DFT results

Task: estimate the PBEsol+SOC result for Al₂Mg₂MnS₆ [C2/m, No. 12].
Answer: net magnetization 0.45 Bohr magnetons per atom

Q: What does v2-sregTM give for carbon dioxide phase I (at p = 2 GPa)?
A: The calculated energy band gap is 7.01 eV.